{"compound": "Co₃Pt₃Ti₂", "space_group": "Pmmm", "method": "DFT-r2SCAN", "interband ε2 (0.5 eV)": 17, "interband ε2 (0.75 eV)": 15, "interband ε2 (1 eV)": 18, "interband ε2 (1.25 eV)": 23, "interband ε2 (1.5 eV)": 41, "interband ε2 (2 eV)": 52}
{"compound": "InZr₂", "space_group": "C2/m", "method": "DFT-r2SCAN", "interband ε2 (3 eV)": 17, "interband ε2 (5 eV)": 8.7}
{"compound": "S₄Ti₅", "space_group": "I4/m", "method": "DFT-r2SCAN", "interband ε2 (0.5 eV)": 59, "interband ε2 (0.75 eV)": 43, "interband ε2 (1 eV)": 33, "interband ε2 (1.25 eV)": 29, "interband ε2 (1.5 eV)": 18, "interband ε2 (2 eV)": 15}
{"compound": "Ca₂Ga₂Ni₃", "space_group": "C2/m", "method": "DFT-r2SCAN", "interband ε2 (3 eV)": 10, "interband ε2 (5 eV)": 4.2}
{"compound": "PS₄Sc₅", "space_group": "Immm", "method": "DFT-r2SCAN", "interband ε2 (3 eV)": 3.1, "interband ε2 (5 eV)": 6.1}
{"compound": "H₂V", "space_group": "I4/mmm", "method": "DFT-r2SCAN", "interband ε2 (0.5 eV)": 2.7, "interband ε2 (0.75 eV)": 3.0, "interband ε2 (1 eV)": 2.4, "interband ε2 (1.25 eV)": 5.6, "interband ε2 (1.5 eV)": 16, "interband ε2 (2 eV)": 21}
{"compound": "LaN₃Rh", "space_group": "Cmmm", "method": "DFT-r2SCAN", "interband ε2 (0.5 eV)": 22, "interband ε2 (0.75 eV)": 29, "interband ε2 (1 eV)": 23, "interband ε2 (1.25 eV)": 17, "interband ε2 (1.5 eV)": 17, "interband ε2 (2 eV)": 13}
{"compound": "MgZn4In", "space_group": "F-43m", "method": "DFT-r2SCAN", "interband ε2 (0.5 eV)": 188, "interband ε2 (0.75 eV)": 192, "interband ε2 (1 eV)": 95, "interband ε2 (1.25 eV)": 60, "interband ε2 (1.5 eV)": 32, "interband ε2 (2 eV)": 14}
{"compound": "TaMoZn4", "space_group": "F-43m", "method": "DFT-r2SCAN", "interband ε2 (3 eV)": 22, "interband ε2 (5 eV)": 7.8}
{"compound": "TiRh3Zn2", "space_group": "P4/mmm", "method": "DFT-r2SCAN", "interband ε2 (3 eV)": 22, "interband ε2 (5 eV)": 8.9}
{"compound": "ordered Nb₂In₀.₅Ga₀.₅B", "space_group": "P6̄m2", "method": "DFT-r2SCAN", "interband ε2 (3 eV)": 20, "interband ε2 (5 eV)": 13}
{"compound": "Mg₂NiSc", "space_group": "Cmcm", "method": "DFT-r2SCAN", "interband ε2 (3 eV)": 9.3, "interband ε2 (5 eV)": 4.6}